Computed values

[r²SCAN] amorphous mixed oxide of indium, gallium and zinc in the atomic proportions 3:1:2, O atom (neighbours Ga at 1.90 Å (which has 4 O), Zn at 1.94 Å (4 O), Ga at 2.13 Å (5 O), Ga at 2.30 Å (4 O); 2.84 Å from the defect) at an O vacancy with one H 2.7 Å away (charge 0; as H on metal; the missing O was bonded to 1 In, 1 Ga and 2 Zn; the metals nearest to the vacant site are Ga at 1.7 Å, In at 2.0 Å, Zn at 2.8 Å, Zn at 3.0 Å and Zn at 3.0 Å) (remark: not checked against measurements; a learned potential made the glass; it may ionize in a larger cell; this form is never the stable one in HSE06): isotropic component of the ¹⁷O hyperfine tensor = -33.6 MHz, principal ¹⁷O hyperfine coupling constant of smallest magnitude = -22.3 MHz, ¹⁷O HFC tensor principal value of intermediate magnitude = -22.5 MHz, ¹⁷O HFC tensor principal value of greatest magnitude = -55.9 MHz
[r²SCAN] amorphous mixed oxide of indium, gallium and zinc in the atomic proportions 1:3:6, O atom (bonded to 3 Ga at 1.85 to 1.93 Å), pristine, quenched model 7 (remark: such values missed their lab check; a learned potential made the glass): C_Q (e²qQ/h) of ¹⁷O = 5.48 MHz, quadrupolar asymmetry = 0.37
[r²SCAN] non-crystalline Ga-Zn oxide of metal composition Ga:Zn = 1:2, Zn atom (with a share of the trapped electrons; neighbours O at 1.90, 2.10 and 2.15 Å; nearest metal Zn at 2.37 Å; 1.97 Å from the defect) at an O vacancy holding one H (charge -1; as H on metal; the missing O was bonded to 4 Zn; nearest metals Zn at 1.8 Å, Zn at 1.8 Å, Zn at 2.0 Å, Zn at 2.2 Å and Ga at 3.1 Å) (remark: a learned potential made the glass; it may ionize in a larger cell; metals trap two of the electrons, and in HSE06 such forms are almost never as stable as charge +1): increase in s-electron count within the atomic sphere relative to the same atom without the defect = 0.12
[r2SCAN-D4/SMD//B3LYP-D4] aqueous-phase scission of the zirconium–oxygen bond in ZrF3-OZr(OH)3 (a molecular model for ZrO2) by H2O2 (whose oxygen–oxygen bond stays intact), 3 additional explicit H₂O, etchant at 1 mol L⁻¹, path starting with binding of the new group at the metal center (remark: this method missed its lab check; the metal has fewer neighbors than in many solids, so may react far more easily than its film; the metal may hold too few waters; ωB97M-V's barriers on metals are below measured ones; forms with a further bridge, which can be much lower, were left out): log10 of the Eyring rate constant per bond (s⁻¹) at 25 °C and 1 M etchant = 4.5
[optB88-vdW//rev-vdW-DF2] HCOOH adsorbed on the Ru(0001) surface precovered with 5.9 × 10^14 O atoms/cm², 1.02 nm² of surface per periodic cell (remark: the same calculation in rev-vdW-DF2 missed its lab check on clean surfaces): adsorption energy ΔE_ads (exothermic negative) = -1.05 eV, change in adsorption energy relative to the clean surface (positive = weaker binding) = -0.18 eV
[optB88-vdW//rev-vdW-DF2] Pt(CH3)3Cp adsorbed on Si-terminated PtSi(011) (axes b < a < c) precovered with 17.7 Pt per nm², 1.58 nm² of surface per periodic cell (remark: the same calculation in rev-vdW-DF2 missed its lab check on clean surfaces; it binds differently on the clean surface): change in adsorption energy relative to the clean surface (positive = weaker binding) = -1.14 eV
[HSE06] monoclinic Al7BN8 [No. 8], Ag(Al), chemically ordered alloy, 4b site, 4 N neighbors, mean bond length 1.90 Å: zero-phonon transition energy for electron capture by the q = -1 defect = 2.84 eV, relaxation energy for electron capture in charge state -1 = 0.62 eV, mean phonon energy ħω for electron capture at q = -1 = 82 meV, lower-bound estimate of the Huang–Rhys parameter S for electron trapping in charge state -1 = 7.6, classical activation energy for non-radiative electron capture by a centre of charge -1 = 2.00 eV, photoluminescence peak energy for radiative recombination of a conduction-band electron with the defect in charge state -1 = 2.22 eV
[HSE06 on r2SCAN geometries] amorphous In-Ga-Zn oxide (In:Ga:Zn = 3:1:1), O atom (bonded to 2 In and 2 Ga; 2.50 Å from the defect) at an O vacancy with one H 2.1 Å away (charge -1; as H on metal; the missing O was bonded to 1 In and 3 Zn; the metals nearest to the vacant site are Zn at 1.6 Å, Zn at 1.9 Å, In at 2.0 Å, Zn at 2.7 Å and Zn at 3.3 Å) (remark: such values missed their lab check; a learned potential made the glass; it may ionize in a larger cell; metals trap two of the electrons, and in HSE06 such forms are almost never as stable as charge +1): C_Q (e²qQ/h) of ¹⁷O = 2.45 MHz
[harmonic transition-state theory on r2SCAN+rVV10//rev-vdW-DF2] CH3CH2I* decomposition to C2H5* and I* on the (111) face of iridium carrying 3.1 acetylacetonate groups per square nanometer, 1.61 nm² cell, acac: acetylacetonate (remark: the same calculation in rev-vdW-DF2 missed its lab check on clean surfaces' barriers; the layer has a lower arrangement that the search missed; the layer rearranges into a higher form than its reference, and a lower one may exist; the search may have missed a lower arrangement of the layer; further bonds break past the saddle): log₁₀ of the forward rate constant kf (s⁻¹) at 200 °C = 5.8, log₁₀ of the forward rate constant kf (s⁻¹) at 300 °C = 6.8, log₁₀ of the forward rate constant kf (s⁻¹) at 400 °C = 7.5, log10 of the reactive sticking coefficient at 300 °C, neglecting site blocking by the layer = -6.3
[optB88-vdW//rev-vdW-DF2] the reaction Ni(CO)4* + O* → Ni(CO)3* + CO2* on Ni(111) (remark: this method puts whole depositions too far uphill): ΔEr (each adsorbed species calculated separately) = 0.06 eV
[r2SCAN+rVV10] Br-covered Al(100) at a coverage of 6.3 Br atoms/nm², starting from the clean surface, simulation cell with a 1.27 nm² cross-section parallel to the surface (remark: a rebuilt layer, which a real surface needn't reach): number of back bonds broken in the simulation cell = 34
[r²SCAN] zinc-blende AlAs [F-43m], vacancy of As next to interstitial H, charge 0, C2v symmetry (remark: the cell may be too small; may depend on the cell's size and k-points): average distance between the defect H atom and 2 neighboring Al atoms = 1.835 Å, total spin magnetic moment = 0 Bohr magnetons
[optB88-vdW//rev-vdW-DF2] reaction Hf(N(CH3)2)4* → Hf(CH3NCH2)(N(CH3)2)3* + H* on Si-terminated HfSi(210) (axes b < c < a) (remark: the same calculation in rev-vdW-DF2 missed its lab check): energy barrier for the surface reaction from the adsorbed initial state = 0.92 eV, ETS − E(gas-phase reactant) = -1.96 eV
[r2SCAN+rVV10] CF2 on copper (100) covered by half a monolayer of Cl in fourfold hollow sites (c(2×2) overlayer), not dissociated, surface concentration 0.99E14 cm-2 (remark: a bond of the surface opens): shortest C(adsorbate)-Cu(surface) bond length = 2.01 Å, shortest C(adsorbate)-Cl(surface) bond length = 1.93 Å, largest change in d(C–F) from the free to the adsorbed molecule = 0.042 Å
[HSE06] Ga at the Si site near the Si3N4-on-Al0.25Ga0.75N polar-face interfaces, Al0.25Ga0.75N(0001) metal face/a-Si3N4 interface 1, 4.0 Å into the Si3N4, at a site bonded to 4 N (remark: one site in one model): total spin magnetisation in charge state 0 = 1 Bohr magnetons, nearest-neighbour distance of the Ga atom (Ga–N), q = 0 = 1.810 Å, atomic charge of Ga in the intrinsic atomic orbital basis, charge state 0 = 0.89 e, maximum Hirshfeld spin moment on a single atom (N), charge state 0 = 0.55 Bohr magnetons
[rev-vdW-DF2] AbbA CbA stacking of PtSSe (S-Pt-Se, bottom to top) on GaS, bottom-up stacking notation, uppercase anions, strained into a commensurate 1×1 cell (remark: not checked against measurements): calculated energy gap = 1.11 eV
[rev-vdW-DF2] Ru(C2H4)Cl3* on Al/Ru-terminated RuAl(110): shortest adsorbate-to-substrate Ru–Al bond distance = 2.31 Å, shortest bond from adsorbate Ru to surface Ru = 3.06 Å, shortest adsorbate-to-substrate C–Ru bond distance = 2.19 Å, shortest adsorbate-to-substrate Cl–Ru bond distance = 2.38 Å, adsorbate Ru–C bond length = 2.26 Å, C–C bond length in the adsorbate = 1.45 Å
[TASK] V_Ge near the SiO2/Si0.5Ge0.5(001) interface with Si0.5Ge0.5 coherently strained to Si, in the Si0.5Ge0.5, 4.9 Å away from interface 2, site bonded to 2 germanium and 2 silicon atoms (remark: one site in one model; a nearby site is lower; a lower state of another sort isn't counted; the defect moves or rebonds away from this site; not converged with the cell's size; the same calculation in HSE06 missed its lab check): defect transition level (-1/-2) above EV of Si0.5Ge0.5 = 0.45 eV
[harmonic transition-state theory on RPBE//rev-vdW-DF2] reaction Rh(acac)(cod)* → Rh(CH3C(O)CHC(CH2)O)(cod)* + H* on Rh(211) precovered with 5.6 CH3 per nm², 1.78 nm² cell, acac: acetylacetonate, cod: 1,5-cyclooctadiene (remark: may be too fast, as any rise to the separated fragments isn't counted): log10 of the reactive sticking coefficient at 300 °C, neglecting site blocking by the layer = -43.1
[r²SCAN] VN [P-6m2], interstitial F, most stable site, F next to 3 V and 6 N: net Bader charge of fluorine = -0.66 e, QTAIM atomic basin volume of F = 6.0 Å³
[r²SCAN] m-hafnium oxide, Si(Hf)-Si(Hf) associate, charge +1, C1 symmetry, local vibrational mode: the highest of 2, mainly a stretch of O-Si (remark: its lab check passed, but had no case like this): harmonic isotope shift for ²⁸Si → ³⁰Si at both Si atoms of the defect = -5.2 cm⁻¹, change in harmonic vibrational frequency on ¹⁸O labelling of one ¹⁶O lying 1.64 Å from the Si of the defect = -39.2 cm⁻¹
[HSE06-D3(BJ)//r2SCAN+rVV10] hydroxylated α-Al2O3(1-102), with 4.1 terminal OH and 4.1 bridging OH per nm², etch step *Al + *OH + HF(g) + NH3(g) → *Al-F + H2O(g) + NH3(g) (HF turning OH into H2O, with NH3 as the proton's relay), 1.22 nm² cell: calculated band gap of the thin slab before the reaction step, including surface states = 6.15 eV, slab valence band maximum (VBM) including surface states, relative to vacuum, before reaction = -7.38 eV, lowest unoccupied level of the slab relative to the vacuum level before reaction = -1.23 eV, calculated post-step slab gap (thin slab, incl. surface states, free of gaseous products) = 6.04 eV, highest occupied eigenvalue of the reacted slab, referenced to the vacuum level, with no gas-phase products present = -7.63 eV, position of the slab's lowest empty electronic level after the step and loss of any gaseous product (vacuum level set to zero) = -1.59 eV
[r2SCAN+rVV10//rev-vdW-DF2] the reaction Co(iPr-dad)2(g) + 4 SiH3Cl(g) → CoSi2(s) + 2 CH3CCH(g) + 2 SiCl2(g) + 3 C2H4(g) + 4 HCN(g) + 10 H2(g), iPr-dad: 1,4-diisopropyl-1,4-diazabutadiene (remark: this method missed its lab check, putting depositions too far uphill): electronic energy change of the reaction, ΔE = 16.66 eV, free energy of reaction, ΔGr, at 200 °C and a partial pressure of 1 bar for each gas = 3.67 eV, free energy of reaction, ΔGr, at 300 °C and a partial pressure of 1 bar for each gas = 1.36 eV, free energy of reaction, ΔGr, at 400 °C and a partial pressure of 1 bar for each gas = -0.95 eV
[HSE06 on r2SCAN geometries] crystalline GaAlAs2 (P-4m2) with 6.8×10²⁰ cm⁻³ of Mg impurities at 6.25% Ga-site occupancy, ordered alloy supercell, periodic charge-neutral doping, pristine r2SCAN lattice constants, SOC not included (remark: not checked against measurements): VBM shift upon doping, with host-core alignment = 0.080 eV, band-unfolding weight of the VBM state = 97 %, projection of the VBM state onto Mg = 0.5 %, shift of the conduction band minimum on doping, referenced to the host atomic cores = 0.075 eV, spectral weight retained by the conduction band edge = 85 %, fraction of the conduction band edge state on magnesium = 0.1 %